Computed values

Within DFT-PBEsol, La2CoNiCu2Si4 in P4mm (1 + 1 superlattice) is found to have a density of states within about 0.4 eV of the Fermi energy of 0.546 states/eV per atom.

Within MVS, the barium copper zinc germanide Ba2CuZn4Ge3 in P-4m2 is found to have a density of states within about 0.4 eV of the Fermi energy of 0.301 states/eV per atom.

L10 CoNi (1 + 1 superlattice) was studied in hybrid DFT (HSE06), where its density of states within about 0.4 eV of the Fermi energy equals 0.353 states/eV per atom, its spin polarization P close to the Fermi level equals -46.23 % and its largest local spin magnetic moment μ_spin equals 2.009 μ_B. Experiment gives CoNi (Fm-3m) an ordered moment of 1.8 μB (for Co, neutron diffraction).

the hafnium zirconium niobium nitride HfZrNb4N2 in P2_1/m (2 + 2 superlattice) was studied in r2SCAN+SOC, where its density of states within about 0.4 eV of the Fermi energy equals 0.756 states/eV per atom.

Within DFT-PBEsol, intermetallic Co6AlGa in P4/mmm (1 + 1 superlattice) is found to have a density of states within about 0.4 eV of the Fermi energy of 1.303 states/eV per atom, a spin polarization P close to the Fermi level of -60.68 % and a largest local spin magnetic moment μ_spin of 1.607 μ_B.

intermetallic InCu in P6_3/mmc was studied in DFT-PBEsol, where its density of states within about 0.4 eV of the Fermi energy equals 0.430 states/eV per atom.

Within rVV10, intermetallic Ba4Pt2CuAu in R3m (2 + 2 superlattice) is found to have a density of states within about 0.4 eV of the Fermi energy of 0.732 states/eV per atom.

Within vdW-DF-cx, the zirconium carbide Zr4C in Pm-3m is found to have a density of states within about 0.4 eV of the Fermi energy of 1.150 states/eV per atom.

Ta3Ti3WIr5 in Cmm2 (1 + 1 superlattice) was studied in HISS, where its density of states within about 0.4 eV of the Fermi energy equals 0.334 states/eV per atom.

Ti3Pt in Pm-3m was studied in HSE12s, where its density of states within about 0.4 eV of the Fermi energy equals 0.862 states/eV per atom.

Lu2NAs in R-3m was studied in vdW-DF-cx, where its density of states within about 0.4 eV of the Fermi energy equals 0.185 states/eV per atom.

Within v2-sregTM, the yttrium gallium germanide YGaGe in P2/m (1 + 1 superlattice) is found to have a density of states within about 0.4 eV of the Fermi energy of 0.362 states/eV per atom.

Within MS2, intermetallic TaNbCo6 in P4/mmm (1 + 1 superlattice) is found to have a density of states within about 0.4 eV of the Fermi energy of 0.625 states/eV per atom.

the niobium ruthenium oxide NbRuO4 in Pmn2_1 (2 + 2 superlattice) was studied in DFT (r2SCAN), where its density of states within about 0.4 eV of the Fermi energy equals 0.377 states/eV per atom.

the vanadium iridium silicide VIr2Si3 in R3m was studied in vdW-DF-cx, where its density of states within about 0.4 eV of the Fermi energy equals 0.405 states/eV per atom.

the gadolinium gallium oxide Gd3GaO in Pm-3m was studied in DFT-PBEsol, where its density of states within about 0.4 eV of the Fermi energy equals 1.429 states/eV per atom, its spin polarization P close to the Fermi level equals -62.85 % and its largest local spin magnetic moment μ_spin equals 6.788 μ_B.

TaW3 in Fm-3m was studied in hybrid DFT (HSE06), where its density of states within about 0.4 eV of the Fermi energy equals 0.327 states/eV per atom.

Sr2Pd4ZnGe3 in P-4m2 was studied in PBEsol+SOC, where its density of states within about 0.4 eV of the Fermi energy equals 0.526 states/eV per atom.

Within DFT (r2SCAN), La2Y2Mg2AlGa in Pma2 (2 + 2 superlattice) is found to have a density of states within about 0.4 eV of the Fermi energy of 0.694 states/eV per atom.

Within HSE12s, CVMo in P3m1 (1 + 1 superlattice) is found to have a density of states within about 0.4 eV of the Fermi energy of 0.397 states/eV per atom.

Within optB88-vdW, La2Y2GePTe2 in Cmm2 (2 + 2 superlattice) is found to have a density of states within about 0.4 eV of the Fermi energy of 0.318 states/eV per atom.

Within DFT-PBEsol, intermetallic YNi4In in F-43m is found to have a density of states within about 0.4 eV of the Fermi energy of 0.772 states/eV per atom.

the vanadium molybdenum germanide VMoGe4 in Cmmm (1 + 1 superlattice) was studied in r2SCAN+SOC, where its density of states within about 0.4 eV of the Fermi energy equals 0.367 states/eV per atom.

Within DFT (r2SCAN), intermetallic MoWCr4 in F-43m (1 + 1 superlattice) is found to have a density of states within about 0.4 eV of the Fermi energy of 1.234 states/eV per atom.